Computed values

DFT-r2SCAN predicts that a Be dopant on a Cu site (site 2 of 3) in Cu$_2$C$_3$S$_3$ (P$\bar{1}$) (1/8 substitution) has a substitutional energy of -0.5 eV. DFT (LDA) predicts that Rh$_3$Ni$_4$ intermetallic (I4/mmm) has a density of electronic states g(E) within roughly 0.2 eV on either side of the Fermi level of 1.858 states/eV per atom, a DOS spin polarization near E$_F$ of -21.04 % and a max. atomic spin moment m$_s$ of 0.593 μ_B. PET-MAD-S 1.6 (machine-learned potential) predicts that the (1 0 0) surface plane of sodium silver chloride Na$_2$AgCl$_3$ (I4/mmm) (7.8 Å thin film) has a γ$_{surf}$ of 0.4 J m⁻². DFT-PBEsol predicts that the (1 0 1) surface plane of V$_3$Mo$_2$Rh intermetallic (P4/mmm) (5.7 Å thin film) has a density of electronic states g(E) within roughly 0.2 eV on either side of the Fermi level of 1.231 states/eV per atom. optB86b-vdW gives the (0 1 0) surface plane of Ag$_3$GaAl$_2$ intermetallic (Pmmn) (17.5 Å thin film) (remark: doubtful: it includes the strain energy of another functional's geometry) a γ$_{surf}$ of 1.1 J m⁻². DFT-r2SCAN gives a neutral Al vacancy (site 5 of 5) in Al5As4Sb (Cm) (50-atom cell, from the pure elements) a ΔE$_f$ of 4.1 eV. HISS gives the (1 0 0) surface plane of SrMgAg$_5$ intermetallic (I$\bar{4}$m2) (3.6 Å thin film) (remark: doubtful: it includes the strain energy of another functional's geometry) a γ$_{surf}$ of 0.8 J m⁻². revTPSS predicts that a neutral vacancy on the Sb sublattice (V(Sb)) (site 4 of 4) in a sheet of Sb4SSeTe4 (20-atom cell, from the pure elements) (remark: doubtful: it includes the strain energy of another functional's geometry) has a ΔE$_f$ of 1.4 eV. DFT-PBEsol gives neutral antisite Ir on the Sn sublattice (4-fold site) in CaIr$_2$Sn$_2$ intermetallic (P4/nmm) (cell size N$_{atoms}$ = 30) a density of electronic states g(E) within roughly 0.4 eV on either side of the Fermi level of 0.529 states/eV per atom. DFT-HSE06 gives a neutral Te vacancy (site 3 of 7) in magnesium cadmium mercury telluride Mg$_2$CdHg$_4$Te$_7$ (R3m) (cell size N$_{atoms}$ = 42) a calculated max. energy gap near E$_F$ of 0.879 eV and a calculated electronic gap between occupied and empty levels of 0.879 eV. vdW-DF-cx gives a Pt dopant on a S site in β-SO$_3$ (doped with 12.5% platinum) a total spin magnetic moment of the cell of 2.002 μ_B and a max. atomic spin moment m$_s$ of 0.596 μ_B. HSE12s predicts that a (11$\bar{2}$0) surface slab of NaKGe$_2$As$_2$ (thickness ≈ 8 Å, Ag substituted for the outermost Na) (remark: doubtful: the cells may differ in a second way, such as a distortion that only some of them made, so their differences needn't come from the stated change) has a VBM depth below vacuum of 3.6 eV. MACE-MPA-0 (machine-learned potential) predicts that TiFeIrGa intermetallic (F$\bar{4}$3m) has a lowest zone-center optical phonon frequency (negative if imaginary) of 170.6 cm⁻¹. DFT-HSE06 gives Ag$_2$MgTeSe$_4$ (Imma) a calculated band-gap energy of 0.0 eV. BLYP gives HfZr2Ti3Sn3 (Amm2) a density of electronic states g(E) within roughly 0.4 eV on either side of the Fermi level of 0.823 states/eV per atom. TASK predicts that Ag$_2$GeSiS$_4$ (Pmn2$_1$) has a m$_e$* of 0.69 mₑ.